Calculated properties

compound & case & theory & remark & bond dissociation energy at 0 K [eV] \\
\hline
gas-phase dissociation GaCp3 → GaCp2 + Cp & - & B2GP-PLYP-D3(BJ)//ωB97X-D3(BJ) & not checked against measurements & 2.71 \\
the gas-phase dissociation Cr(CO)5(N2) → Cr(CO)5 + N2 & - & B2GP-PLYP-D3(BJ)//ωB97X-D3(BJ) & not checked against measurements & 1.10 \\
gas-phase dissociation Mn(iPr-amd)2 → Mn(iPr-amd) + iPr-amd & iPr-amd: N,N'-diisopropylacetamidinato & PBE0-D3(BJ)//ωB97X-D3(BJ) & not checked against measurements & 3.99 \\
gas-phase dissociation MnCp(C2H4)(CO)2 → MnCp(C2H4)(CO) + CO & - & B2GP-PLYP-D3(BJ)//ωB97X-D3(BJ) & not checked against measurements; the double hybrid and the other functionals disagree; a ground state's spin is unsure; spin-contaminated & 2.89 \\
gas-phase dissociation Sb(SiMe3)Cl2 → Sb(SiMe3)Cl + Cl & - & ωB97M-V//ωB97X-D3(BJ) & not checked against measurements & 3.35 \\
gas-phase dissociation SbH(tBu)2 → Sb(tBu)2 + H & - & ωB97M-V//ωB97X-D3(BJ) & not checked against measurements & 2.83 \\
gas-phase dissociation Al(EtCp)Me2 → AlMe2 + EtCp & - & CCSD(T)//ωB97X-D3(BJ) & not checked against measurements & 3.41 \\
the gas-phase dissociation ReCl5 → ReCl4 + Cl & - & CCSD(T)//ωB97X-D3(BJ) & not checked against measurements & 2.62 \\
the gas-phase dissociation Se(NH2)(NEt2) → Se(NH2) + NEt2 & - & B2GP-PLYP-D3(BJ)//ωB97X-D3(BJ) & not checked against measurements & 1.92 \\
gas-phase dissociation AsH(OiPr)2 → AsH(OiPr) + OiPr & - & CCSD(T)//ωB97X-D3(BJ) & not checked against measurements & 3.28 \\
splitting of a free HfF4(PH3) molecule into neutral HfF3(PH3) and F fragments & - & CCSD(T)//ωB97X-D3(BJ) & not checked against measurements & 7.04 \\
the gas-phase dissociation PH2(hmds) → PH2 + hmds & hmds: bis(trimethylsilyl)amido & ωB97M-V//ωB97X-D3(BJ) & not checked against measurements & 3.44 \\